Computed values

[transition-state theory on ωB97M-V//r²SCAN+rVV10] α-cristobalite SiO2(101) with 4.9 Cl per nm², reaction Cl* + aniline → NHPh* + HCl, 1.63 nm² cell, gas at 10 Pa (remark: r2SCAN+rVV10 missed its lab check on sticking probabilities): Arrhenius activation energy of the reaction from the adsorbed state (250 °C) = 1.03 eV, log10 of the rate constant of the reaction from the adsorbed state in s⁻¹ (250 °C) = 0.9, log10 of the reverse rate constant in s⁻¹ (250 °C) = 2.4, log10 of the reaction probability per collision (250 °C) = -11.9